Computed values

With r²SCAN+D3(BJ)-ATM, we obtain for the tetragonal CaPt2GaSi(1 0 0) surface in P4/nmm, No. 129 (8.3 Å film) a DOS near EF (about ±0.2 eV) of 0.469 states/eV per atom.

Calculations on the (100) surface of SrRhGa in P4/nmm (4.4 Å film) with r²SCAN+SOC (remark: doubtful) yield a DOS near EF (about ±0.2 eV) of 0.639 states/eV per atom.

With DFT-PBEsol, we obtain for the tetragonal Y2ScZn(1 1 0) surface in P4mm, No. 99 (7.3 Å film) a DOS near EF (about ±0.2 eV) of 1.645 states/eV per atom.

Calculations on the tetragonal Ba3LaO4(1 0 0) surface in I4/mmm, No. 139 (10.7 Å film) with DFT-PBEsol yield a DOS near EF (about ±0.2 eV) of 0.394 states/eV per atom.

Calculations on the hexagonal La2Pd3Zn6(10-10) surface in P-62m, No. 189 (6.6 Å film) with DFT-HSE06 yield a DOS near EF (about ±0.2 eV) of 0.472 states/eV per atom.

With r²SCAN+rVV10, we obtain for Co2AgAl in P-6m2 a DOS near EF (about ±0.2 eV) of 0.532 states/eV per atom, an average vF of 3.591 10⁵ m/s, a spin polarisation of the electronic states near the Fermi level of -29.88 % and a max. atomic spin moment ms of 1.632 μB.

With DFT-HSE06, we obtain for the orthorhombic HfZn2Ga2(0 0 1) surface in Cmcm, No. 63 (7.7 Å film) a DOS near EF (about ±0.2 eV) of 0.355 states/eV per atom.

With r²SCAN+D3(BJ), we obtain for monoclinic HfTaSnSe6 in Cm, No. 8 a DOS near EF (about ±0.2 eV) of 0.235 states/eV per atom.

Calculations on the (010) surface of Sr2AgZn in Amm2 (9.1 Å film) with DFT-PBEsol yield a DOS near EF (about ±0.2 eV) of 0.644 states/eV per atom.

Calculations on the orthorhombic Ru3NiAl6(0 1 0) surface in Amm2, No. 38 (4.3 Å film) with DFT-PBEsol (remark: doubtful) yield a DOS near EF (about ±0.2 eV) of 0.740 states/eV per atom.

Calculations on the (0001) surface of SmOF in R-3m (6.4 Å film) with DFT-PBEsol yield a DOS near EF (about ±0.2 eV) of 2.233 states/eV per atom, a spin polarisation of the electronic states near the Fermi level of 100 % and a max. atomic spin moment ms of 4.973 μB.

Calculations on a (100) film of FePt2Ni8 (about 12 Å thick (on the ordered crystal's own axes), with Mn for the outermost Pt) with AM05 yield a DOS near EF (about ±0.2 eV) of 1.148 states/eV per atom, a spin polarisation of the electronic states near the Fermi level of -60.54 % and a max. atomic spin moment ms of 3.962 μB.

With OFR2, we obtain for the (101) surface of Mg5LaAg4 in P4/mmm (9.7 Å film) a DOS near EF (about ±0.2 eV) of 0.555 states/eV per atom.

Calculations on the (0001) surface of Mg4Zn3 in P63/m (11.5 Å film) with DFT-r2SCAN yield a DOS near EF (about ±0.2 eV) of 0.390 states/eV per atom.

Calculations on the hexagonal V2IrC(11-20) surface in P6_3/mmc, No. 194 (7.1 Å film) with DFT-HSE06 yield a DOS near EF (about ±0.2 eV) of 0.512 states/eV per atom.

Calculations on the rhombohedral Hf2C(11-20) surface in R-3m, No. 166 (4.9 Å film) with WC (remark: doubtful: the average over energy may be far from the value at the Fermi level itself, and can even change the other way) yield a DOS near EF (about ±0.2 eV) of 0.843 states/eV per atom.